{"formula": "potassium zinc phosphide (KZn₄P₃)", "sg": "R3̄m", "xc": "GGA-PBE", "volumetric mass density [g/cm3]": 3.99, "signed distance to the hull of all other phases (positive above) [meV per atom]": -10, "atomisation energy per atom [eV atom⁻¹]": 2.29}
{"formula": "Li6TeO6", "sg": "R-3", "case": "no spin", "xc": "GGA-PBE", "theoretical energy band gap [eV]": 2.9}
{"formula": "TiO2-II", "sg": "Pbcn", "xc": "GGA-PBE", "magnetic moment [μB per atom]": 0.0}
{"formula": "Mn₂LiTeO₆", "sg": "Pc", "xc": "GGA-PBE", "max. atomic moment [Bohr magnetons]": 2.99, "saturation magnetisation μ_0M_s [T]": 0.00, "FM stabilisation energy against the most favourable competing order [meV per magnetic atom]": -31}
{"formula": "sodium silver indium telluride (NaAgIn₂Te₄)", "sg": "I4̄", "xc": "r²SCAN+rVV10", "magnetic moment [μB per atom]": 0.0}
{"formula": "skutterudite Ru₄BaSb₁₂", "xc": "r²SCAN", "magnetic moment [μB per atom]": 0.0}
{"formula": "Sb₄Se₃", "sg": "R3̄m", "xc": "GGA-PBE", "volumetric mass density [g/cm3]": 5.83, "signed distance to the hull of all other phases (positive above) [meV per atom]": 10, "atomisation energy per atom [eV atom⁻¹]": 2.84, "DOS at EF [per eV per atom]": 0.03}
{"formula": "lithium chromium manganese arsenide (Li₂CrMn₂As₃)", "sg": "R3̄m", "xc": "r²SCAN", "theoretical energy band gap [eV]": 0.4}
{"formula": "barium cobalt neptunium oxide (Ba₂CoNpO₆)", "sg": "Fm3̄m", "xc": "r²SCAN", "theoretical energy band gap [eV]": 1.1}
{"formula": "lithium yttrium telluride (LiYTe₂)", "sg": "I4̄2d", "xc": "HSEsol", "theoretical Eg^dir [eV]": 3.09, "volumetric mass density [g/cm3]": 4.06, "signed distance to the hull of all other phases (positive above) [meV per atom]": 266}
{"formula": "RbNaIn2Te4", "sg": "I-4", "xc": "r²SCAN+rVV10", "magnetic moment [μB per atom]": 0.0}
{"formula": "BrCl₃O", "sg": "P2₁", "xc": "rev-vdW-DF2", "volumetric mass density [g/cm3]": 2.60, "signed distance to the hull of all other phases (positive above) [meV per atom]": 161}
{"formula": "Be₁₁Si₂B₆", "sg": "C222", "xc": "GGA-PBE", "bulk modulus B [GPa]": 158}
{"formula": "CrSb₃O₆", "sg": "C2", "xc": "r²SCAN+U", "theoretical energy band gap [eV]": 0.8}
{"formula": "titanium vanadium nickel silicide (TiVNi₂Si₂)", "sg": "P2₁/m", "xc": "r²SCAN", "shear modulus μ [GPa]": 108, "modulus of elasticity [GPa]": 272}
{"formula": "CsIO3", "sg": "Pmn21", "xc": "r²SCAN", "volumetric mass density [g/cm3]": 4.96, "signed distance to the hull of all other phases (positive above) [meV per atom]": -84, "atomisation energy per atom [eV atom⁻¹]": 3.11, "experiment": "CsIO3 (monoclinic): density 4.937 g/cm³ (293 K)"}
{"formula": "Zr4Ag3Zn3Al6", "sg": "R32", "case": "no spin", "xc": "r²SCAN", "atomic volume [Å³/atom]": 17}
{"formula": "Na5FeO3", "sg": "Cmc21", "xc": "r²SCAN", "volumetric mass density [g/cm3]": 2.70, "signed distance to the hull of all other phases (positive above) [meV per atom]": 55, "atomisation energy per atom [eV atom⁻¹]": 3.35}
{"formula": "potassium ruthenium oxide (KRuO₃)", "sg": "R3̄", "xc": "r²SCAN", "atomic volume [Å³/atom]": 15}
{"formula": "TiNi3", "sg": "P63/mmc", "case": "no spin", "xc": "r²SCAN", "volumetric mass density [g/cm3]": 8.16, "atomisation energy per atom [eV atom⁻¹]": 5.11, "DOS at EF [per eV per atom]": 0.276}
{"formula": "MgBe2Al(PO4)3", "sg": "C2", "xc": "HSE", "theoretical energy band gap [eV]": 7.3}
{"formula": "BiCaO₂Br", "sg": "I4mm", "xc": "HSE", "theoretical energy band gap [eV]": 3.2}
{"formula": "rubidium scandium tantalum oxide (RbScTa₂O₇)", "sg": "I4̄m2", "xc": "r²SCAN", "atomic volume [Å³/atom]": 13}
{"formula": "FeICl₂", "sg": "C2", "xc": "GGA-PBE", "volumetric mass density [g/cm3]": 2.50, "signed distance to the hull of all other phases (positive above) [meV per atom]": -28, "atomisation energy per atom [eV atom⁻¹]": 2.87}